With GGA-PBEsol, we obtain for La2NiPdMn2Ge4 [C222] a crystal density of 7.743 g cm⁻³, an average distance from each atom to its closest neighbor of 2.575 Å, a lattice parameter a of 5.940 Å, a cell length b of 10.24 Å, a unit-cell parameter c of 5.945 Å and an average distance from Pd to its 4 nearest neighbors of 2.529 Å.

Calculations on SrCoRuGe2 [I-4m2] with r²SCAN yield a crystal density of 7.089 g cm⁻³, an average distance from each atom to its closest neighbor of 2.564 Å, a lattice parameter a of 4.151 Å, a unit-cell parameter c of 10.68 Å and an average nearest-neighbor distance at the 4-coordinate Co site of 2.381 Å.